Simulation summary

When BuNH2 adsorbed on 4H-SiC(0001), with one OH on each top Si atom (non-dissociative adsorption, θ = 1.02 nm⁻²) is calculated with r²SCAN+rVV10 (remark: an idealized termination), the surface distortion energy is 0.41 eV, the adsorbate contribution to the deformation energy is 0.04 eV, the adsorbate-slab interaction energy, excluding deformation energies is -1.20 eV and the ΔEc,nl on adsorption (nonlocal dispersion term) is -0.33 eV.
We ran HSE06 on r²SCAN geometries on a Zn atom (neighbours O at 1.90, 1.98 and 2.00 Å; nearest metal Zn at 2.80 Å; 1.89 Å from the defect) with the most spin in its sphere at an O vacancy holding one H (charge 0; as H on metal; the missing O was bonded to 1 In and 3 Zn; nearest metals Zn at 1.9 Å, Zn at 2.0 Å, In at 2.2 Å, Zn at 2.2 Å and Zn at 3.1 Å) in amorphous In-Ga-Zn-O (In:Ga:Zn = 5:1:6) (remark: a learned potential made the glass; it may ionize in a larger cell; this form is never the stable one in HSE06) and found that its site-projected s spin magnetisation (PAW sphere) is 0.062 electrons, its on-site p spin magnetisation within the PAW radius is 0.046 electrons and its l = 2 spin population in the atom's PAW augmentation sphere is 0.007 electrons.